Calculated properties

Calculations on a neutral N interstitial in Y3PdAuAgIn3 in P3 (27-atom cell, from the pure elements) with PET-OMAD-S (machine-learned potential) yield an energy of formation of -0.12 eV.

With r2SCAN, we obtain for a neutral Se-on-S antisite (site 2 of 3) in Zn7S6Se in Imm2 (28-atom cell, from the pure elements) an energy of formation of 0.35 eV.

Calculations on a neutral missing N atom in Be2 Mg1 N2 in P$\bar{3}$m1 (45-atom cell, from the pure elements) with r2SCAN yield an energy of formation of 6.60 eV.

Calculations on a neutral missing Cu atom (4-fold site) in Cu3 Pd1 Sn4 Sr2 in P$\bar{4}$m2 (30-atom cell, from the pure elements) with PET-OMat-S (machine-learned potential) yield an energy of formation of 0.48 eV.

With rVV10, we obtain for neutral H at an interstitial site in Al1 Cr1 in P4/nmm (32-atom cell, Al-rich) (remark: doubtful: it includes the strain energy of another functional's geometry) an energy of formation of 0.26 eV.

With SevenNet-l3i5 (machine-learned potential), we obtain for a neutral missing Zn atom (9-fold site) in Mg1 Sc1 Zn3 in P2$_1$/m (40-atom cell, from the pure elements) an energy of formation of 0.87 eV.

With HSE06, we obtain for neutral Ge on the Ru site in Ge2 La1 Mg1 Ru2 in P4mm (24-atom cell, from the pure elements) (remark: doubtful: it includes the strain energy of another functional's geometry) an energy of formation of 2.60 eV.

With r2SCAN, we obtain for a neutral missing As atom (next to 4 Ga and 2 In) in As2 Ga3 In4 Sb5 in P1 (28-atom cell, from the pure elements) (remark: doubtful: it includes the strain energy of another functional's geometry) an energy of formation of 0.46 eV.

With PBEsol, we obtain for a neutral Sb-on-Ni antisite (site 1 of 3) in Ni6Sb in P4/mmm (28-atom cell, Sb-rich) an energy of formation of -0.14 eV.

Calculations on neutral F at an interstitial site in Ba3 O9 Ti2 Zr1 in P$\bar{3}$m1 (30-atom cell, from the pure elements) with r2SCAN (remark: doubtful) yield an energy of formation of 1.89 eV.

Calculations on a neutral missing Pt atom in Pt1 Ru1 W2 in I4/mmm (32-atom cell, from the pure elements) with r2SCAN yield an energy of formation of 4.41 eV.

Calculations on neutral Ag on the La site (next to 3 Ag and 4 Ni) in Ag1 La2 Ni1 in P2$_1$/m (32-atom cell, from the pure elements) with PBEsol yield an energy of formation of 0.87 eV.

Calculations on a neutral Ga vacancy (site 3 of 3) in Ga3AlP3As in Pmm2 (32-atom cell, from the pure elements) with SevenNet-0+D3(BJ) (machine-learned potential) yield an energy of formation of 2.58 eV.

Calculations on a neutral Al-on-Ge antisite in Ca3ZnAl3Ge2 in P-62m (27-atom cell, from the pure elements) with WC (remark: doubtful: it includes the strain energy of another functional's geometry) yield an energy of formation of 1.11 eV.

With PBEsol, we obtain for neutral Zn on the Cd site (site 2 of 2) in Cd2 Mg1 S4 Zn1 in I$\bar{4}$ (32-atom cell, from the pure elements) an energy of formation of -0.22 eV.

With PET-MAD-S 1.6 (machine-learned potential), we obtain for a neutral Te vacancy (site 3 of 5) in In2Sb2SeTe5 in Cm (30-atom cell, from the pure elements) (remark: doubtful: it includes the strain energy of another functional's geometry) an energy of formation of 1.50 eV.